{"formula": "cubic HfNi4Au", "sg": "F-43m", "case": "Ni-site Co (CoNi), 1 of 16 replaced", "xc": "r²SCAN+rVV10", "density of states within about 0.4 eV of the Fermi energy [states/eV per atom]": 0.696, "electron spin polarization in an energy window around E_F [%]": -20.83, "net μ_spin per cell [μ_B]": 3.31, "highest spin moment of any atom [μ_B]": 1.595}
{"formula": "trigonal MgZnAl", "sg": "P31m", "case": "neutral Al-on-Zn antisite (AlZn) (next to 3 Al and 6 Mg), 27-atom supercell", "xc": "DFT (r2SCAN)", "density of states within about 0.4 eV of the Fermi energy [states/eV per atom]": 0.300}
{"formula": "MnFeCoPt", "sg": "P4mm", "case": "Ni substituting for Mn (next to 1 Co, 8 Fe and 5 Mn), 16.7% Ni", "xc": "DFT (PBEsol)", "density of states within about 0.4 eV of the Fermi energy [states/eV per atom]": 1.213, "electron spin polarization in an energy window around E_F [%]": -8.46, "net μ_spin per cell [μ_B]": 40.45, "highest spin moment of any atom [μ_B]": 2.994}
{"formula": "Nb2V2C3", "sg": "R3m", "case": "W substituting for Nb (6-fold site), 1 in 8", "xc": "DFT (PBEsol)", "density of states within about 0.4 eV of the Fermi energy [states/eV per atom]": 0.552}